{"formula": "Ca/Sn co-substituted wurtzite GaN with cation-site fractions of 8.33% Ca and 8.33% Sn", "case": "zero stress, one Ga₄₀Ca₄Sn₄N₄₈ SQS supercell, best unconstrained minimum-energy path found for switching 48 f.u.", "xc": "r²SCAN", "remark": "not checked against measurements", "switching barrier [meV per formula unit]": 92.8}
{"formula": "Mg/Hf co-substituted wurtzite GaN with cation-site fractions of 16.7% Mg and 16.7% Hf", "case": "0% biaxially strained (0001) film, disorder represented by a single Ga₃₂Mg₈Hf₈N₄₈ SQS, concerted polarization flip through the flat-layered hexagonal structure", "xc": "PBEsol", "remark": "not checked against measurements", "switching barrier [meV per formula unit]": 325.7, "energy of the reversed state relative to the start, with the dopants left in place [meV per formula unit]": -1.2, "spontaneous polarization (half the charge switched along c) [μC/cm²]": 120.5}
{"formula": "Zn/Zr co-substituted wurtzite AlN with cation-site fractions of 16.7% Zn and 16.7% Zr", "case": "(0001) epitaxial film, 0% biaxial strain, alloy modeled by one Al₃₂Zn₈Zr₈N₄₈ SQS, polarization reversal of 48 formula units along the lowest path found without constraints", "xc": "r²SCAN", "remark": "not checked against measurements", "switching barrier [meV per formula unit]": 71.1}
{"formula": "Hf₀.₂₅Zr₀.₇₅O₂:Ba (Pca2₁, 3.12% cation-site substitution, 1.56% of O sites vacant for charge balance)", "case": "0 GPa, one Zr₂₄Hf₇BaO₆₃ quasirandom supercell, spatially uniform +P to −P switching, cross-plane oxygen motion through Pbcm", "xc": "r²SCAN", "remark": "not checked against measurements", "switching barrier [meV per formula unit]": 143.4, "energy of the reversed state relative to the start, with the dopants left in place [meV per formula unit]": 0.5, "spontaneous polarization (half the charge switched along c) [μC/cm²]": 65.0}
{"formula": "HfO₂:Gd (Pca2₁, 6.25% cation-site substitution, 1.56% of O sites vacant for charge balance)", "case": "(001) epitaxial film, -1% biaxial strain, alloy modeled by one Hf₃₀Gd₂O₆₃ SQS, polarization reversal of 32 formula units along the lowest path found without constraints", "xc": "r2SCAN+rVV10", "remark": "not checked against measurements; the path passes a structure below both polar states", "switching barrier [meV per formula unit]": 32.6}
{"formula": "polar orthorhombic (Pca21) ZrO₂ with Gd on 12.5% of the cation sites and F on 6.25% of the anion sites", "case": "0 GPa, one Zr₂₈Gd₄O₆₀F₄ quasirandom supercell, spatially uniform +P to −P switching, cross-plane oxygen motion through Pbcm", "xc": "HSE06 on r2SCAN+rVV10 geometries", "remark": "not checked against measurements", "switching barrier [meV per formula unit]": 153.2}
{"formula": "polar orthorhombic (Pca21) Hf0.5Zr0.5O2 with uncompensated vacancies on 1.56% of the O sites", "case": "(001) film at 0% biaxial strain, one quasi-random Hf16Zr16O63 cell, uniform polarization reversal with oxygen crossing the cation planes, through Pbcm", "xc": "r2SCAN+rVV10", "remark": "not checked against measurements", "switching barrier [meV per formula unit]": 139.9, "energy of the reversed state relative to the start, with the dopants left in place [meV per formula unit]": -0.1, "spontaneous polarization (half the charge switched along c) [μC/cm²]": 66.4}
{"formula": "Be/Sn co-substituted wurtzite GaN with cation-site fractions of 25% Be and 25% Sn", "case": "stress-free, one Ga₂₄Be₁₂Sn₁₂N₄₈ SQS, homogeneous ferroelectric reversal along the path through the layered-hexagonal nonpolar reference", "xc": "r2SCAN+rVV10", "remark": "not checked against measurements", "switching barrier [meV per formula unit]": 354.1, "energy of the reversed state relative to the start, with the dopants left in place [meV per formula unit]": 12.4, "spontaneous polarization (half the charge switched along c) [μC/cm²]": 132.5}
{"formula": "polar orthorhombic (Pca21) ZrO₂ with Y on 3.12% of the cation sites and H on 1.56% of the anion sites", "case": "0 GPa, one Zr₃₁YO₆₃H quasirandom supercell, spatially uniform +P to −P switching, cross-plane oxygen motion through Pbcm", "xc": "PBEsol", "remark": "not checked against measurements", "switching barrier [meV per formula unit]": 132.8, "energy of the reversed state relative to the start, with the dopants left in place [meV per formula unit]": -0.1, "spontaneous polarization (half the charge switched along c) [μC/cm²]": 65.9}
{"formula": "wurtzite Zn₀.₆₇Mg₀.₃₃O with 4.17% uncompensated vacancies on the oxygen sublattice", "case": "stress-free, one Zn₃₂Mg₁₆O₄₆ SQS, homogeneous ferroelectric reversal along the path through the layered-hexagonal nonpolar reference", "xc": "PBEsol", "remark": "not checked against measurements", "switching barrier [meV per formula unit]": 64.7, "energy of the reversed state relative to the start, with the dopants left in place [meV per formula unit]": -0.2, "spontaneous polarization (half the charge switched along c) [μC/cm²]": 83.0}
{"formula": "polar orthorhombic (Pca21) Hf0.5Zr0.5O2 with Tb on 12.5% of the cation sites and compensating vacancies on 3.12% of the O sites", "case": "stress-free, one quasi-random Hf14Zr14Tb4O62 cell, lowest unconstrained path found for polarization reversal in 32 formula units", "xc": "r2SCAN+rVV10", "remark": "not checked against measurements", "switching barrier [meV per formula unit]": 64.4}
{"formula": "ZnO (wurtzite), Ga content 8.33% of cation sites, compensating cation vacancies 4.17% of cation sites", "case": "zero stress, one Zn₄₂Ga₄O₄₈ SQS supercell, best unconstrained minimum-energy path found for switching 48 f.u.", "xc": "HSE06 on r2SCAN+rVV10 geometries", "remark": "not checked against measurements", "switching barrier [meV per formula unit]": 40.7}
{"formula": "polar orthorhombic (Pca21) Hf₀.₅Zr₀.₅O₂ with Y on 3.12% of the cation sites and F on 1.56% of the anion sites", "case": "0 GPa, one Zr₁₆Hf₁₅YO₆₃F quasirandom supercell, spatially uniform +P to −P switching, cross-plane oxygen motion through Pbcm", "xc": "r2SCAN+rVV10", "remark": "not checked against measurements", "switching barrier [meV per formula unit]": 144.4, "energy of the reversed state relative to the start, with the dopants left in place [meV per formula unit]": 0.5, "spontaneous polarization (half the charge switched along c) [μC/cm²]": 66.3}
{"formula": "wurtzite ZnO with Ca on 25% of the cation sites", "case": "(0001) film at +1% biaxial strain, one quasi-random Zn36Ca12O48 cell, uniform polarization reversal through the layered hexagonal structure", "xc": "HSE06 on r2SCAN+rVV10 geometries", "remark": "not checked against measurements", "switching barrier [meV per formula unit]": 157.3}
{"formula": "HfO₂:Al (Pca2₁, 12.5% cation-site substitution, 3.12% of O sites vacant for charge balance)", "case": "biaxially strained (0%) (111) film, single Hf₂₈Al₄O₆₂ SQS, coherent polarization reversal by exchange of the polar and nonpolar spacer layers", "xc": "HSE06 on r2SCAN+rVV10 geometries", "remark": "not checked against measurements; a more distorted form of the stress-free polar phase is lower; may be too low, as this method's own top may lie elsewhere; another path to the same state is lower", "switching barrier [meV per formula unit]": 10.6}
{"formula": "polar orthorhombic (Pca21) Hf0.5Zr0.5O2 with Al on 3.12% of the cation sites, Gd on 3.12% of the cation sites and compensating vacancies on 1.56% of the O sites", "case": "stress-free, one quasi-random Hf15Zr15AlGdO63 cell, uniform polarization reversal through the tetragonal structure", "xc": "r²SCAN", "remark": "not checked against measurements", "switching barrier [meV per formula unit]": 36.9, "energy of the reversed state relative to the start, with the dopants left in place [meV per formula unit]": 12.4, "spontaneous polarization (half the charge switched along c) [μC/cm²]": 44.7}
{"formula": "wurtzite AlN with O on 6.25% of the anion sites and compensating vacancies on 2.08% of the cation sites", "case": "(0001) film at -3% biaxial strain, Al47N45O3 cell, uniform polarization reversal through the layered hexagonal structure", "xc": "PBEsol", "remark": "not checked against measurements", "switching barrier [meV per formula unit]": 610.9, "energy of the reversed state relative to the start, with the dopants left in place [meV per formula unit]": 0.0}
{"formula": "polar orthorhombic (Pca21) HfO2 with N on 3.12% of the anion sites and compensating vacancies on 1.56% of the O sites", "case": "(001) film at -2% biaxial strain, Hf32O61N2 cell, uniform polarization reversal with the polar and spacer layers swapping roles", "xc": "LDA", "remark": "not checked against measurements", "switching barrier [meV per formula unit]": 81.5, "energy of the reversed state relative to the start, with the dopants left in place [meV per formula unit]": 41.0, "spontaneous polarization (half the charge switched along c) [μC/cm²]": 59.7}
{"formula": "HfO₂:Be (Pca2₁, 3.12% cation-site substitution, 1.56% of O sites vacant for charge balance)", "case": "(001) epitaxial film, -2% biaxial strain, alloy modeled by one Hf₃₁BeO₆₃ SQS, polarization reversal of 32 formula units along the lowest path found without constraints", "xc": "PBEsol", "remark": "not checked against measurements; the path passes a structure below both polar states", "switching barrier [meV per formula unit]": 36.2}
{"formula": "polar orthorhombic (Pca21) HfO2 with N on 1.56% of the anion sites and H on 1.56% of the anion sites", "case": "stress-free, Hf32O62NH cell, lowest unconstrained path found for polarization reversal in 32 formula units", "xc": "r²SCAN", "remark": "not checked against measurements", "switching barrier [meV per formula unit]": 59.3}
{"formula": "o-ZrO₂ (Pca2₁, polar)", "case": "(011) film, biaxial strain ε = -3%, uniform switching, oxygen passing through the cation planes via the Pbcm structure", "xc": "HSE06 on r2SCAN+rVV10 geometries", "remark": "not checked against measurements", "switching barrier [meV per formula unit]": 147.8}
{"formula": "Zn/Ge co-substituted wurtzite GaN with cation-site fractions of 8.33% Zn and 8.33% Ge", "case": "stress-free, one Ga₄₀Zn₄Ge₄N₄₈ SQS, homogeneous ferroelectric reversal along the path through the layered-hexagonal nonpolar reference", "xc": "r²SCAN", "remark": "not checked against measurements", "switching barrier [meV per formula unit]": 461.2, "energy of the reversed state relative to the start, with the dopants left in place [meV per formula unit]": 1.0, "spontaneous polarization (half the charge switched along c) [μC/cm²]": 133.5}
{"formula": "Hf₀.₅Zr₀.₅O₂:Ga (Pca2₁, 12.5% cation-site substitution, 3.12% of O sites vacant for charge balance)", "case": "film orientation (001), biaxial strain -2%, one Hf₁₄Zr₁₄Ga₄O₆₂ SQS, switching path: uniform, via Pbcm, oxygen through the cation planes", "xc": "HSE06 on r2SCAN+rVV10 geometries", "remark": "not checked against measurements; includes an atom's hop to another site", "switching barrier [meV per formula unit]": 135.8}
{"formula": "HfO₂ (Pca2₁) doped with Sn at 6.25% of the cation sublattice", "case": "(001) film, -2% biaxial strain, Hf₃₀Sn₂O₆₄ SQS cell, homogeneous polarization switching via the tetragonal phase", "xc": "LDA", "remark": "not checked against measurements", "switching barrier [meV per formula unit]": 77.3, "energy of the reversed state relative to the start, with the dopants left in place [meV per formula unit]": 0.6, "spontaneous polarization (half the charge switched along c) [μC/cm²]": 61.2}